m-hafnia, substitutional Ag on the Hf site (Ag(Hf)), M_tot = 0 μ_B at q = +1, M_tot = 1 μ_B at q = 0
functional: DD-r2SCAN
remark: one charge is never the lowest (negative U)
ΔQ (+1/0): 4.50 amu^½ Å
largest shift in atomic position between the relaxed +1 and 0 charge states: 0.67 Å